compound & functional & remark & result \\
\hline
isolated Cu adatom on single-layer MoS$_{2}$ & r2SCAN+rVV10 & - & minimum adatom–S distance in the ground-state adsorption geometry 2.23 Å; Δz from the clean surface's topmost atom, at the most stable binding site 1.24 Å; q$_{Bader}$ at the most stable adsorption site 0.44 e; magnitude of the adatom's Hirshfeld magnetic moment (spin only) at the lowest-energy site 0.27 μ_B \\
single Co adatom on S-covered Ru(0001) (θ_S = 0.25 ML) & r2SCAN+rVV10 & the added element's arrangement is assumed & minimum adatom–S distance in the ground-state adsorption geometry 2.20 Å; Δz from the clean surface's topmost atom, at the most stable binding site 0.30 Å; q$_{Bader}$ at the most stable adsorption site 0.60 e; magnitude of the adatom's Hirshfeld magnetic moment (spin only) at the lowest-energy site 1.97 μ_B \\
isolated Mo adatom on single-layer WS$_{2}$ & r2SCAN+rVV10 & functionals disagree on its spin & distance to the closest S atom at the transition state for the easiest surface hop 2.69 Å; perpendicular height at the transition state for the most favourable hop, referenced to the clean surface's highest atom 2.19 Å; Bader charge at the saddle point of the lowest-barrier hop 0.40 e; absolute value of the Hirshfeld-projected spin moment on the adatom, easiest-hop TS 5.10 μ_B \\